Simulation summary

We ran GGA-PBEsol on trigonal CSi3 (P3m1) and found that its elastic tensor component C13 is 92.18 GPa, its elastic tensor component C33 is 309.1 GPa, its elastic tensor component C44 is 64.29 GPa, its ν_VRH is 0.285, its H_V (empirical estimate) is 8.246 GPa and its v_L (polycrystal) is 8.119 km s⁻¹.

When trigonal RuIrAgCu (P3m1) is calculated with r²SCAN, the elastic tensor component C13 is 113.5 GPa, the elastic tensor component C33 is 303.6 GPa, the elastic tensor component C44 is 45.76 GPa, the free-carrier plasma energy averaged over all directions is 6.294 eV, the in-plane Drude plasma frequency is 6.822 eV and the ħω_p,c is 5.074 eV.

When hexagonal NiSe (P63/mmc) is calculated with GGA-PBEsol, the elastic tensor component C13 is 100.5 GPa, the elastic tensor component C33 is 202.0 GPa, the elastic tensor component C44 is 22.86 GPa, the ν_VRH is 0.397, the v_L (polycrystal) is 4.803 km s⁻¹ and the v_t (polycrystal) is 1.985 km s⁻¹.

When tetragonal TiTaMo2 (P4mm) is calculated with GGA-PBEsol, the elastic tensor component C13 is 141.9 GPa, the elastic tensor component C33 is 284.1 GPa, the elastic tensor component C44 is 71.57 GPa, the free-carrier plasma energy averaged over all directions is 6.586 eV, the in-plane Drude plasma frequency is 6.869 eV and the ħω_p,c is 5.979 eV.